When diffusion of the interstitial Al along the Σ3 (112)[1-10] symmetric tilt grain boundary in rock-salt TiN is calculated with DFT (PBEsol) (remark: not checked against measurements), the defect segregation energy with respect to bulk TiN (negative = bound) is -7.49 eV.